First-principles data

- MgPrGe (001) (space group I4/mmm): r²SCAN surface energy 0.7 J/m2
- double perovskite InBa2SbO6: HSE computed E_gap 2.6 eV
- La5Mn5O16 (space group P1), (01-1) surface: r²SCAN surface energy 1.3 J/m2
- WHgO4 (space group C2/c): r2SCAN, from the elastic constants longitudinal sound velocity vl (polycrystalline average) 3.75 km s⁻¹, vt (polycrystal) 1.99 km s⁻¹, Debye temperature θD calculated from elastic constants 268 K
- wolframite-type GaTaO4 (space group P2/c), interstitial Al: the study of a defect (r2SCAN, against HSE06's band edges, with one trapped carrier's self-interaction removed) E_f(defect) at EF = (EV + EC)/2 for the most favorable chemical potentials -0.89 eV, interstitial E_f at EF = Eg/2 (elemental chemical potential) -4.01 eV
- Hf2YN3 (space group P-3m1): r²SCAN calculated density 10.84 g/cm3, energy relative to competing phases 51 meV/atom, cohesive energy (E_coh) 7.11 eV/atom, D(EF) 0.21 per eV per atom
- zinc-blende CoN (331), no spin: r²SCAN surface energy 1.4 J/m2
- rhombohedral Al4C3 (space group R-3m): r2SCAN, averaged at 300 K, over all directions mean hole effective mass mh* 1.85 m_0
- AgKSe (space group P4/nmm): HSE computed min. direct gap 1.43 eV, computed E_gap with SO coupling 1.34 eV
- Ga8Pd16NbZr7 (space group Fm-3m): r²SCAN calculated density 9.48 g/cm3, energy relative to competing phases 71 meV/atom, cohesive energy (E_coh) 4.90 eV/atom, D(EF) 0.65 per eV per atom
- AlNd4Se3 (space group I4/mmm): r2SCAN+rVV10 calculated density 6.42 g/cm3, energy relative to competing phases 0 meV/atom, D(EF) 0.31 per eV per atom
- Sc2SbS (space group Pnma): r2SCAN+rVV10 E_form -1.7 eV/atom
- Ga2SrS4 (space group Cccm): r2SCAN+rVV10 compression modulus 42 GPa
- NbYN2 (space group P6_3/mmc): HSE computed E_gap 0.3 eV
- YSbSe3 (space group P21/m), (001) surface: the study of adsorption in HSE06 (starting from r2SCAN+rVV10's structures) Ead of H using HSE06 1.27 eV
- AgRhS2 (space group P21/m): r²SCAN optical dielectric constant calculated with r2SCAN 12.06
- pyrochlore Ti2Y2O7: r²SCAN hole self-trapping energy 0.41 eV, hole polaron level depth (ε_pol − E_VBM) 1.44 eV
- IrTm5Sb2 (space group Pbam): r2SCAN+rVV10 (remark: 4f moments left out) total magnetic moment per atom 0.0 μB per atom
- Ru3NiGd2 (space group R-3m): r²SCAN total magnetic moment per atom 2.3 μB per atom
- AgTeO3 (space group P2_1/m): r2SCAN+rVV10 shear modulus 40 GPa, modulus of elasticity 105 GPa
- spinel In2ZnO4 (310): r²SCAN (remark: may be polar) surface energy 1.3 J/m2
- PaLa3O7 (space group Cmcm): HSE computed min. direct gap 4.87 eV, calculated density 7.04 g/cm3, energy relative to competing phases 7 meV/atom
- Ni2V2O7 (space group P21/c): r²SCAN shear modulus 60 GPa, modulus of elasticity 154 GPa
- Cs2BiSb2 (space group Fmmm): HSE computed min. direct gap 0.44 eV
- V2FeO6 (space group P-1): r2SCAN+U total magnetic moment per atom 0.0 μB per atom
- BiSc3Nb4(PO4)8(SO4)4 (space group P1): an optimally tuned hybrid (PBE-based, with a spin-orbit correction) min. direct gap minus Eg (optimally tuned hybrid DFT) 0.00 eV
- CuPt3La2Si4 (space group P-4m2): r²SCAN total magnetic moment per atom 0.0 μB per atom
- UNi4Pt (space group F-43m), (331) surface: r²SCAN surface energy 2.3 J/m2
- CrPrTeO6 (10-12) (space group P-31c): r2SCAN+rVV10 (remark: 4f levels left out) electron affinity χ from a semilocal functional 3.41 eV, ionization potential (semilocal DFT) 6.08 eV
- trirutile-type Ta2MgO6: r²SCAN E_form -3.1 eV/atom
- YTa3N6 (space group P21/m), neutral N vacancy, N-rich: r²SCAN formation enthalpy 0.2 eV
- SnSc16Ca7Se32 (space group C2/m): HSEsol V/N 25 Å³ per atom